DFT results

According to DFT-HSE06, a Ta interstitial in ZB GaAs (in its lowest form at each charge) (remark: a charge isn't stable at this strain) has a thermodynamic transition level ε(+1/0) relative to the valence band maximum at a hydrostatic volumetric strain of +1.5% of 1.301 eV, a charge transition level ε(+1/0) relative to the VBM at +2% biaxial strain in the (001) plane, most favorable defect orientation of 1.183 eV and a Fermi level above E$_V$ at which the stable charge state changes between +1 and 0, for the lowest-energy defect orientation at +1% strain under uniaxial stress along [110] of 1.250 eV.